Calculated properties

Task: estimate the DFT-PBEsol result for the (010) surface of CsKC2 (Pnma) (11.7 Å film) (remark: doubtful: the cell isn't fully relaxed).
Answer: E_vac − E_VBM 3.38 eV

Task: estimate the r²SCAN+SOC result for the (010) surface of InGaS2Se (Cm) (5.7 Å film).
Answer: E_vac − E_VBM 6.18 eV

Q: What does DFT (LDA) give for the tetragonal Al2InNP2 (100) surface (I-4m2) (9.4 Å thick film)?
A: The E_vac − E_VBM is 4.99 eV.

Q: What does HISS give for the (11-20) facet of trigonal CsHgInCl6 (cesium mercury indium chloride) (P312) (13.5 Å thick film)?
A: The E_vac − E_VBM is 8.69 eV.

Q: What does DFT (r2SCAN) give for the (100) facet of orthorhombic CaO2 (calcium oxide) (Pna21) (14.0 Å thick film)?
A: The E_vac − E_VBM is 4.31 eV.

Q: What does hybrid DFT (HSE06) give for the point defect V(Cl)^{×} in a sheet of BrClZr (36 atoms/cell)?
A: The E_vac − E_VBM is 4.39 eV.

Task: estimate the hybrid DFT (HSE06) result for the (010) facet of orthorhombic TlCdSb (thallium cadmium antimonide) (Pnma) (7.4 Å thick film).
Answer: E_vac − E_VBM 4.35 eV

Task: estimate the DFT (LDA) result for a 2D slab of monoclinic Pt3S5Te (Cm) (number of layers: 1) (remark: doubtful).
Answer: E_vac − E_VBM 5.48 eV

Q: What does DFT-PBEsol give for the (010) facet of monoclinic MgAgCl3 (magnesium silver chloride) (P21/m) (13.0 Å thick film)?
A: The E_vac − E_VBM is 6.53 eV.

Q: What does hybrid DFT (HSE06) give for the (100) facet of triclinic VO2 (vanadium oxide) (P-1) (9.2 Å thick film)?
A: The E_vac − E_VBM is 7.71 eV.

Task: estimate the r²SCAN+rVV10 result for the orthorhombic GaInPSb (100) surface (Pmm2) (14.7 Å thick film).
Answer: E_vac − E_VBM 4.64 eV

Q: What does SCAN give for a sheet of CoTeI (P21/m) (1 layer)?
A: The E_vac − E_VBM is 5.14 eV.